Simulation summary

DFT-r2SCAN run on La₂NiPt₃Al₄ [P4̄m2] finished: volume per atom = 19.1 Å^3/atom
DFT-r2SCAN run on K₂ZnPd₂O₆ [C2/m] finished: me* at 19° from [101̄] = 1.4 m_0, b-axis electron effective mass = 1.9 m_0, me* at 8° from [101] = 7.5 m_0
r2SCAN+rVV10 run on La3TiBi5 [P63/mcm] finished: wavelength at the reflectance minimum = 580 nm, reflectivity at the dip wavelength = 47 %
DFT-r2SCAN run on Cu₂AuAsS₄ [I4̄2m] finished: density of states at the Fermi level with spin-orbit coupling = 0.007 per eV per atom
DFT-r2SCAN run on MgAu₅ [C2/m] finished: calculated bandgap = 0.00 eV
DFT-r2SCAN run on T2-V₅SiB₂ finished: mean net atomic charge of V from Bader analysis = 0.89 e, mean net atomic charge of Si from Bader analysis = -1.65 e, mean net atomic charge of B from Bader analysis = -1.41 e
r2SCAN+rVV10 run on C₂₀H₁₀O₂ [C2/c] finished: formation energy relative to the convex hull = 206 meV/atom, E_coh = 5.78 eV per atom, density = 1.54 g/cc
DFT-r2SCAN run on LiCr₂N₃ [Cmcm] finished: net magnetic moment μ = 0.00 Bohr magnetons per atom
DFT-r2SCAN run on PdAg₂Zn₅ [I4/mmm] finished: reflectance at 450 nm = 60 %, reflectance at 550 nm = 65 %, reflectance at 633 nm = 69 %, reflectance at 650 nm = 71 %
DFT-r2SCAN run on Ba2CaCuSb2F14 [C2/c], 121Sb Mössbauer spectrum finished: Sb Mössbauer shift δ (w.r.t. InSb) = -8.83 mm/s, antimony nuclear quadrupole coupling e²Qq = 8.55 mm/s, antimony electric field gradient (Vzz) = -19.5 ×10²¹ V/m², antimony electric field gradient (EFG) asymmetry parameter = 0.21
DFT-HSE06 run on MgMn₆O₁₂ [Cc] finished: calculated bandgap = 2.88 eV
DFT-r2SCAN run on RbKZnF₄ [I4mm] finished: formation enthalpy = -2.86 eV per atom